Calculated properties

Calculations on an In atom occupying a Mo lattice site in cubic Mo3Al [Pm-3n, no. 223] with r²SCAN yield a QTAIM atomic charge q(In) of -0.27 e, a μ(In) of 0 μB, an Ω_rel of 6.8 Å³, a d_min(In-Mo) of 2.62 angstrom and a d_min(In-Al) of 2.80 angstrom.

With r²SCAN, we obtain for vacancy-mediated In diffusion in orthorhombic rhodium silicide (RhSi) [Pnma, no. 62] (Si sublattice, paired with V_Si, lattice parameters b < a < c) a Bader charge on In at the saddle point of 0.64 e, a magnetic moment of In at the transition state of 0 μB, a saddle-point relaxation volume of 7.6 Å³, a minimum In-Si distance at the transition state of 2.48 angstrom and a minimum In-Rh distance at the transition state of 2.50 angstrom.

With r²SCAN, we obtain for vacancy-mediated In diffusion in tetragonal TiAlN2 [I4_1/amd, no. 141] (ordered alloy, substitutional on the N site, paired with a N vacancy) an indium Bader net charge in the minimum-energy state of -1.77 e, a μ(In) in the lowest-energy state of 0.01 μB, a defect-induced volume change upon relaxation, lowest-energy state of 22.6 Å³, a d_min(In-Al) in the lowest-energy configuration of 2.27 angstrom, a d_min(In-Ti) in the lowest-energy configuration of 2.38 angstrom and a d_min(In-N) in the lowest-energy configuration of 2.82 angstrom.

With r²SCAN, we obtain for one extra In atom in tetragonal Ta4N5 [I4/m, no. 87] (having replaced one Ta by kick-out, that Ta pushed off its site) a QTAIM atomic charge q(In) of 1.78 e, a μ(In) of 0 μB, an Ω_rel of 12.6 Å³ and a d_min(In-N) of 2.18 angstrom.